Computed values

At the r2SCAN+rVV10 level, a full inhibitor layer of p-toluidine (bound by toluidine → C7H8N* + ½ H2) on bare (110) face of tungsten (1.48 nm² surface unit cell, packing density 2.0 molecules/nm²) shows a mean length of the C-W bonds to the surface of 2.44 Å, a mean length of the N-W bonds to the surface of 2.24 Å, a mean Bader charge of a molecule's largest adsorbed fragment of -1.69 e and a change in the cell's dipole moment from the uninhibited surface (positive if its positive end points outward) of 1.98 e Å.